DFT results

crystal  space group  system  functional  remark  log10 of Mn's tracer diffusion coefficient (or its upper limit) at 1400 K with 2% of its sites empty, in dynamics under a universal potential [cm²/s]
Nb2Mn2FeSi  Cmcm  element: Mn, temperature: 1400, vacancies: 2  PET-OMat, by classical dynamics  an upper limit  -8.20